r2SCAN predicts that an O vacancy with added F near the interface of amorphous HfO2 on amorphous InGaZnO4 (1.1 Å into the amorphous HfO2 from interface 1) (remark: one site in one model; a nearby site is lower; a lower state of another sort isn't counted; a lower structure may be missing; includes a wider rearrangement of the stack; not checked against measurements) has an Eb (positive if bound) vs. interstitial F 5.5 Å into amorphous HfO2, EF at the valence band maximum of amorphous InGaZnO4 of 2.97 eV and an Eb(F) referenced to F interstitial 5.5 Å inside a-HfO2, bound > 0, EF = midgap of a-InGaZnO4 of 2.97 eV.